Calculated properties

Ge7Se in P2/m, temperature: 300 by Boltzmann equation in r2SCAN => mean fractional phonon linewidth ⟨Γ/ω⟩ at T = 300 K from r²SCAN 0.5 %, fraction of the phonon thermal conductivity carried by interband tunneling at 300 K (r2SCAN BTE) 2.45 %
monoclinic As3 Ga1 O12 Ti1 Tl2 in Cc by Boltzmann equation in r2SCAN => mean fractional phonon linewidth ⟨Γ/ω⟩ at T = 300 K from r²SCAN 8.3 %
monoclinic Bi1 O19 Sb7 in Pc, temperature: 300 by Boltzmann equation in r2SCAN => mean fractional phonon linewidth ⟨Γ/ω⟩ at T = 300 K from r²SCAN 1.4 %, fraction of the phonon thermal conductivity carried by interband tunneling at 300 K (r2SCAN BTE) 11.40 %
tangeite (CaCuVO4(OH)), temperature: 300 by Boltzmann equation in r2SCAN => mean fractional phonon linewidth ⟨Γ/ω⟩ at T = 300 K from r²SCAN 3.6 %, fraction of the phonon thermal conductivity carried by interband tunneling at 300 K (r2SCAN BTE) 25.07 %
orthorhombic Ge1 Mg1 O4 Rb2 in Pca2_1, temperature: 300 by Boltzmann equation in r2SCAN => mean fractional phonon linewidth ⟨Γ/ω⟩ at T = 300 K from r²SCAN 9.2 %
orthorhombic H1 In1 O5 P1 Tl1 in Pna2_1, temperature: 300 by Boltzmann equation in r2SCAN => mean fractional phonon linewidth ⟨Γ/ω⟩ at T = 300 K from r²SCAN 27.7 %
hexagonal N12 Na1 Si6 Ta1 W2 in P6_3/mcm, temperature: 300 by Boltzmann equation in r2SCAN => mean fractional phonon linewidth ⟨Γ/ω⟩ at T = 300 K from r²SCAN 0.4 %, fraction of the phonon thermal conductivity carried by interband tunneling at 300 K (r2SCAN BTE) 1.77 %
rhombohedral Mn6 O12 Te1 in R-3, temperature: 300 by Boltzmann equation in r2SCAN => mean fractional phonon linewidth ⟨Γ/ω⟩ at T = 300 K from r²SCAN 2.2 %, fraction of the phonon thermal conductivity carried by interband tunneling at 300 K (r2SCAN BTE) 10.39 %
orthorhombic Cu1 O5 Si2 in Pnma, temperature: 300 by Boltzmann equation in r2SCAN => mean fractional phonon linewidth ⟨Γ/ω⟩ at T = 300 K from r²SCAN 1.5 %, fraction of the phonon thermal conductivity carried by interband tunneling at 300 K (r2SCAN BTE) 7.39 %
tetragonal La1 O1 Sb1 Zn1 in P4/nmm, temperature: 300 by Boltzmann equation in r2SCAN => mean fractional phonon linewidth ⟨Γ/ω⟩ at T = 300 K from r²SCAN 2.6 %, fraction of the phonon thermal conductivity carried by interband tunneling at 300 K (r2SCAN BTE) 3.61 %
rhombohedral Ca3 Hg1 O4 in R-3, temperature: 300 by Boltzmann equation in r2SCAN => mean fractional phonon linewidth ⟨Γ/ω⟩ at T = 300 K from r²SCAN 3.1 %
tetragonal Ag2 As2 O12 Si1 Th1 Zn2 in I4_1/acd, temperature: 300 by Boltzmann equation in r2SCAN => mean fractional phonon linewidth ⟨Γ/ω⟩ at T = 300 K from r²SCAN 3.8 %, fraction of the phonon thermal conductivity carried by interband tunneling at 300 K (r2SCAN BTE) 38.56 %